First-principles data

crystal  space group  theory  mass density [g/cm³]  mean nearest-neighbour distance [angstrom]  lattice constant a [angstrom]  mean bond length between the Ti site and its 8 nearest neighbours [angstrom]  experiment
B2 CuTi  #221  PBEsol  6.585  2.633  3.040  2.633  CuTi (amorphous): density = 6.25 g/cm³